First-principles data

| formula | space group | system | theory | remark | result |
|---|---|---|---|---|---|
| KBaPdTaO₆ | F4̄3m | - | r2SCAN+rVV10 | - | total magnetic moment per atom 0.0 μB/atom |
| La₂Pt₂O₇ | Fd3̄m | (211) slab | r2SCAN | - | E_vac − EF 4.9 eV |
| Gd₂₅Rh₅₃ | P6̄m2 | - | r2SCAN | - | G 62 GPa; Young's modulus E 164 GPa |
| Sc2Th2O7 | Fd-3m | - | HSE06 | - | calculated direct band gap 4.79 eV |
| KBe₆I₁₃ | R3̄ | - | HSE06 | - | calculated direct band gap 3.69 eV |
| Bi2PtO4 | P4/ncc | - | r2SCAN | - | volume per atom 16 A^3/atom |
| LiCrGeO4 | P4122 | - | r2SCAN+U | - | volume per atom 10 A^3/atom |
| Ba₄Ag₃Si₂₀ | Pm3̄n | - | MS2 | - | calculated E_gap 0.0 eV |
| S₆O₁₇ | P1 | - | r2SCAN | - | bulk modulus 9 GPa |
| Li₂Sc₃Zr₅N₉ | P2/m | - | r2SCAN | - | mass per unit volume 5.65 g/cm^3; formation energy ΔEcp relative to the most competing phases 7 meV atom⁻¹; E_coh 6.44 eV per atom; electronic density of states at the Fermi level N(EF) 0.21 per eV per atom |
| ScVC | C2/m | - | r2SCAN | - | heat of formation -0.5 eV per atom |
| MgTa₃₆Si₁₇C₁₈ | P6̄m2 | - | r2SCAN | - | heat of formation -0.6 eV per atom |
| Li₇BiS₂ | I4/mmm | - | r2SCAN+rVV10 | - | total magnetic moment per atom 0.0 μB/atom |
| CuOsO₄ | Cmmm | - | HSE06 | - | calculated E_gap 1.7 eV |
| Hg₃SeS₂ | Cc | (101) slab | r2SCAN+rVV10 | - | specific surface energy 0.3 J m⁻² |
| Fe₂AlB₂ | Pbam | - | r2SCAN | - | heat of formation -0.3 eV per atom |
| GeTa₂O₆ | C2/c | - | r2SCAN+rVV10 | - | heat of formation -2.7 eV per atom |
| ordered RuSn₀.₂₅Ge₀.₅Si₀.₂₅ | P1 | (011̄) slab | r2SCAN | - | specific surface energy 1.7 J m⁻² |
| AsTe5 | Cmmm | (010) surface | r2SCAN+rVV10 | - | specific surface energy 0.4 J m⁻² |
| Ti₃MoGe₄Sb₄ | C2/m | - | r2SCAN | - | heat of formation -0.4 eV per atom |
| Al₂SnO₅ | Cmcm | - | r2SCAN | - | bulk modulus 187 GPa |
| ZnTiN2 | P21 | (10-1) surface | r2SCAN+rVV10 | - | specific surface energy 1.9 J m⁻² |
| Be2GeTe4 | I-4 | - | r2SCAN+rVV10 | - | bulk modulus 45 GPa |
| Sr₃Cu₂O₆ | I4/mmm | - | r2SCAN | with most of the surface rearranged | elongation of the crystal's equilibrium form 1; equilibrium crystal shape (ECS) flatness 1.27; average surface energy of the equilibrium crystal shape 0.78 J m⁻²; 5 nm particle formation energy -1.894 eV per atom; sphericity Ψ of the equilibrium particle shape 0.90 |